Calculated properties

Within PET-OMat-S (machine-learned potential), Pt3Ni5 [I-4m2] is found to have a Hill-averaged shear modulus GH of 82.33 GPa, a Hill Young's modulus EH of 218.3 GPa, an elastic modulus C11 of 276.3 GPa, an elastic modulus C12 of 175.4 GPa, an elastic modulus C13 of 171.4 GPa and an elastic modulus C33 of 293.8 GPa.
MgZrCoRh [P-42m] was studied in r2SCAN, where its elastic modulus C33 equals 240.3 GPa, its elastic modulus C44 equals 69.81 GPa, its νH equals 0.303, its speed of sound (longitudinal, polycrystalline) equals 5.600 km s⁻¹, its isotropic aggregate VS equals 2.977 km s⁻¹ and its elastic Debye temperature θD equals 398.1 K.
Mn2PtPdNi2 [P4/mmm] was studied in HSE06, where its atomic volume equals 14 Å³ per atom.
Within PBE0, C8H6I4 [P-1] is found to have a computed band gap Eg of 4.0 eV.
MoPtGe [Pnma] was studied in HSE03+SOC, where its mean density of states in a window of roughly ±0.4 eV centred on EF equals 0.525 states/eV per atom.
K2Sc2As2O [I4/mmm] was studied in SevenNet-0 (machine-learned potential) (remark: doubtful: it includes the strain energy of another functional's geometry), where its ΔEf equals -1.5 eV per atom.
Within r2SCAN, MoCu3 [P63/mmc] (in the unit cell of MoCo3) is found to have a mean density of states in a window of roughly ±0.2 eV centred on EF of 0.705 states/eV per atom.
Within rSCAN, CrGaB2O6 [R-3] (+0.75% [0001] uniaxial strain) is found to have a total magnetic moment per atom of 0.3 μB per atom.